{"formula": "Y₂La₃Si₃", "sg": "P6₃/mcm", "xc": "r2SCAN meta-GGA", "calculated band gap [eV]": 0.00}
{"formula": "BiAuRa₂", "sg": "Fm3̄m", "xc": "HSE06 hybrid DFT", "calculated band gap [eV]": 0.88}
{"formula": "AgTlNa₂F₆", "sg": "R3", "xc": "HSE06 hybrid DFT", "calculated band gap [eV]": 3.48}
{"formula": "Na2LiP", "sg": "P63/mmc", "xc": "r2SCAN meta-GGA", "calculated band gap [eV]": 1.39}
{"formula": "BiBeSrH", "sg": "P3m1", "xc": "HSE06 hybrid DFT", "calculated band gap [eV]": 1.82}
{"formula": "SnPbTe₄", "sg": "P3̄m1", "xc": "r2SCAN+rVV10", "calculated band gap [eV]": 0.00}
{"formula": "AlRe₂Si", "sg": "P4/mmm", "xc": "r2SCAN meta-GGA", "calculated band gap [eV]": 0.00}
{"formula": "Al₂BaGe₂", "sg": "I4/mmm", "xc": "r2SCAN+rVV10", "calculated band gap [eV]": 0.00}
{"formula": "MoV₄O₁₃", "sg": "Pm", "xc": "r2SCAN meta-GGA", "calculated band gap [eV]": 1.71}
{"formula": "ScTeI", "sg": "Pmmn", "xc": "DD-r2SCANH with spin-orbit coupling", "calculated band gap [eV]": 1.28}
{"formula": "AuAgI₂Cl₂", "sg": "C2/c", "xc": "HSE06 hybrid DFT", "calculated band gap [eV]": 1.53}
{"formula": "SrPd2Ga2", "sg": "I4/mmm", "xc": "r2SCAN meta-GGA", "calculated band gap [eV]": 0.00}
{"formula": "WTaCsO₆", "sg": "Ima2", "xc": "DD-r2SCANH with spin-orbit coupling", "calculated band gap [eV]": 5.21, "experimental value": "WTaCsO6 (defect pyrochlore, Fd-3m): optical gap = 3.8 eV (powder, undoped)"}
{"formula": "Cs2Na2TiTe4", "sg": "P42/mcm", "xc": "r2SCAN+rVV10", "calculated band gap [eV]": 1.45}
{"formula": "BaKGe₃Te", "sg": "Cmcm", "xc": "r2SCAN+rVV10", "calculated band gap [eV]": 0.00}
{"formula": "Rb₂Ge₂O₅", "sg": "Cc", "xc": "HSE06 hybrid DFT", "calculated band gap [eV]": 4.70}
{"formula": "RhBiS", "sg": "Pca2₁", "xc": "HSE06 hybrid DFT", "calculated band gap [eV]": 0.81}
{"formula": "Sr₂BaSiO₅", "sg": "I4/mcm", "xc": "r2SCAN meta-GGA", "calculated band gap [eV]": 4.46}
{"formula": "NbHS₂", "sg": "P6₃/mmc", "xc": "rev-vdW-DF2", "calculated band gap [eV]": 1.57}
{"formula": "Au3Sc2InO6", "sg": "P63/mcm", "xc": "HSE06 hybrid DFT", "calculated band gap [eV]": 2.64}
{"formula": "Pd2TeI2", "sg": "Cccm", "xc": "HSE06 hybrid DFT", "calculated band gap [eV]": 0.62}
{"formula": "Li2Al2SiS6", "sg": "Fdd2", "xc": "HSE06 hybrid DFT", "calculated band gap [eV]": 4.60}
{"formula": "Li₄KSb₄", "sg": "Immm", "xc": "DFT (PBEsol)", "calculated band gap [eV]": 0.00}
{"formula": "AgLa₂SBr₅", "sg": "Cm", "xc": "DD-r2SCANH with spin-orbit coupling", "calculated band gap [eV]": 3.95}